Simulation summary

When orthorhombic Y₂Al₂Ge (space group Cmcm) is calculated with DFT (r2SCAN), the elastic constant C11 is 138 GPa, the elastic constant C12 is 36.8 GPa, the elastic constant C13 is 55.4 GPa, the elastic constant C22 is 179 GPa, the elastic constant C23 is 42.6 GPa and the elastic constant C33 is 136 GPa.
When HfTiCoRh (space group F-43m) is calculated with DFT (r2SCAN), the 5d-projected electron count per Hf site in the occupied bands is 3.1, the barycentre of the filled part of the Hf 5d band referenced to the Fermi energy is -3.01 eV, the 3d-projected electron count per Ti site in the occupied bands is 2.8, the barycentre of the filled part of the Ti 3d band referenced to the Fermi energy is -2.32 eV, the 3d-projected electron count per Co site in the occupied bands is 7.8 and the barycentre of the filled part of the Co 3d band referenced to the Fermi energy is -2.62 eV.
When Ca3AgIn2 (space group Cmmm) is calculated with DFT (r2SCAN) (remark: metallic, and in good metals electrons carry most of the heat), the bulk-to-shear modulus ratio is 2.64, the longitudinal sound velocity is 3.54 km s⁻¹, the transverse acoustic velocity is 1.78 km s⁻¹, the average sound speed v_avg is 1.99 km s⁻¹, the Debye temperature T_D is 197 K and the amorphous limit of the lattice thermal conductivity is 0.44 W/(m K).
When C20H14N4 (space group P-1) is calculated with r2SCAN+rVV10, the effective mass m_n* for electrons 7° away from the c axis is 2.1 m₀, the effective electron mass at 8° to the a* axis is 9.5 m₀ and the effective mass of electrons at an angle of 8° to the crystallographic b axis is 24 m₀.
When rhombohedral Tl₂ZrW₃O₁₂ (space group R3̄m) is calculated with DFT (r2SCAN), the average net Bader charge per Tl atom is 0.86 e, the average net Bader charge per Zr atom is 2.73 e, the average net Bader charge per W atom is 3.20 e and the average net Bader charge per O atom is -1.17 e.
We ran DFT (r2SCAN) on rhombohedral LaAmO₄ (space group R3̄m) and found that its partial DOS of La 5d states at E_F per eV and La atom is 0.020, its partial DOS of La 4f states at E_F per eV and La atom is 0.011, its partial DOS of Am 6d states at E_F per eV and Am atom is 0.008, its partial DOS of Am 5f states at E_F per eV and Am atom is 1.05 and its partial DOS of O 2p states at E_F per eV and O atom is 0.24.
We ran r2SCAN+rVV10 shifted to the HSE06 gap on triclinic C₁₆H₁₅BrN₂OS₂ (space group P1̄) and found that its refractive index in the long-wavelength limit is 1.94, its ε_∞ is 3.76, its refractive index at a wavelength of 589 nm is 2.06, its static electronic birefringence is 0.471, its birefringence value (Δn) at λ = 589 nm is 0.665 and its reciprocal dispersive power is 7.7.
We ran DFT (r2SCAN) on trigonal Li₂CdO₂ (space group P3̄m1) and found that its ⟨V_Bader⟩(Li) is 2.9 Å^3, its ⟨V_Bader⟩(Cd) is 14.2 Å^3 and its ⟨V_Bader⟩(O) is 15.3 Å^3.
When rhombohedral Er₂Fe₁₇C₃ (space group R3̄m) is calculated with DFT (r2SCAN) (remark: metallic, and in good metals electrons carry most of the heat), the bulk-to-shear modulus ratio is 1.89, the longitudinal sound velocity is 5.74 km s⁻¹, the transverse acoustic velocity is 3.20 km s⁻¹, the average sound speed v_avg is 3.56 km s⁻¹, the Debye temperature T_D is 458 K and the amorphous limit of the lattice thermal conductivity is 1.3 W/(m K).
We ran r2SCAN+U+rVV10 on trigonal TlMnCrCl₆ (space group P312) and found that its m_e* is 2.50 m₀.
We ran DFT (r2SCAN) on orthorhombic La₃ScSn₂ (space group Immm) and found that its density of states at the Fermi level is 0.71 per eV per atom.
When cubic Fr₂AgAmBr₆ (space group Fm3̄m) is calculated with r2SCAN+rVV10 shifted to the HSE06 gap, the optical absorption coefficient for vertical transitions at a wavelength of 589 nm is 2.8 per μm and the ideal solar cell efficiency for a 0.5 μm thick absorber with direct absorption only is 18.4 %.
When cubic PdZrF₆ (space group Fm3̄m) is calculated with r2SCAN shifted to the HSE06 gap, the direct optical absorption onset E_onset at 10 μm⁻¹ is 4.58 eV, the optical absorption coefficient for vertical transitions at a wavelength of 589 nm is 0.00 per μm and the ideal solar cell efficiency for a 0.5 μm thick absorber with direct absorption only is 0.0 %.
When hexagonal Ba₂Sr₃Al₅Sn (space group P6̄m2) is calculated with DFT (r2SCAN), the interband ε_2 at 0.5 eV is 14, the interband ε_2 at 0.75 eV is 24, the interband ε_2 at 1 eV is 36, the interband ε_2 at 1.25 eV is 31, the interband ε_2 at 1.5 eV is 23 and the interband ε_2 at 2 eV is 20.
When hexagonal TaMoCo₆ (space group P6̄m2) is calculated with DFT (r2SCAN), the heat of formation is 0.01 eV/atom.
We ran DFT (r2SCAN) on Sr2Pd3Ge (space group R-3m) and found that its abs(C_Q) for Pd is 124 MHz, its highest pure quadrupole resonance frequency of palladium is 36.9 MHz, its EFG V_zz (Ge) is 3.72 ×10²¹ V/m², its EFG asymmetry parameter η at the Ge site is 0.00, its abs(C_Q) for Ge is 17.6 MHz and its highest pure quadrupole resonance frequency of germanium is 2.93 MHz.